First-principles data

tetragonal PtNb (space group No. 123)
functional: BEEF-vdW
remark: without LO-TO splitting
highest zone-center phonon frequency: 182 cm-1

CrNi2 (space group P63/mmc), on the lattice of CrRh2
functional: r²SCAN
remark: doubtful; without LO-TO splitting
highest zone-center phonon frequency: 210 cm-1

tetragonal PdPtTi (space group No. 129)
functional: HSE06
remark: without LO-TO splitting
highest zone-center phonon frequency: 250 cm-1

triclinic C2FNO (space group No. 2)
functional: r2SCAN+D3(BJ)
remark: without LO-TO splitting
highest zone-center phonon frequency: 2318 cm-1

In4Al4NAs7 (space group R3m)
functional: GGA-PBEsol
remark: without LO-TO splitting
highest zone-center phonon frequency: 686 cm-1

tetragonal AlCu2Ni2 (space group No. 139), biaxially strained by +2% in the (001) plane
functional: PET-OMat-S (machine-learned potential)
remark: without LO-TO splitting
highest zone-center phonon frequency: 317 cm-1

IrIn6 (space group P4/mmm), at 1 GPa
functional: GGA-PBEsol
remark: without LO-TO splitting
highest zone-center phonon frequency: 164 cm-1

monoclinic Cd4Mg2TeSSe4 (space group No. 12), biaxially strained by -0.75% in the (001) plane
functional: GGA-PBEsol
remark: without LO-TO splitting
highest zone-center phonon frequency: 243 cm-1

cubic Ru2Si (space group No. 225), at a pressure of 12 GPa
functional: CHGNet 0.3.0 (machine-learned potential)
remark: without LO-TO splitting
highest zone-center phonon frequency: 326 cm-1

orthorhombic Cd2MgS2Se (space group No. 44), at a pressure of 3 GPa
functional: PET-MAD-S 1.6+D3(BJ) (machine-learned potential)
remark: without LO-TO splitting
highest zone-center phonon frequency: 377 cm-1

orthorhombic Zn3Hg2S2Te3 (space group No. 44), -1% [100] uniaxial strain
functional: PET-MAD-S 1.6 (machine-learned potential)
remark: without LO-TO splitting
highest zone-center phonon frequency: 274 cm-1

BaPt (space group P63/mmc)
functional: MACE-MPA-0 (machine-learned potential)
remark: without LO-TO splitting
highest zone-center phonon frequency: 128 cm-1